surface-hydroxylated m-HfO$_2$(001) having 7.6 bridging hydroxyls (OH) per nm² and then taking up 7.6 HF/nm², 1.05 nm² slab cell | r²SCAN+rVV10 (remark: a rebuilt layer, which a real surface needn't reach) | q_F from Bader charge analysis, averaged over added F with 2 Hf in the first coordination shell -0.77 e | mean length of the F-Hf bonds formed by added F with Hf coordination number 2 2.082 Å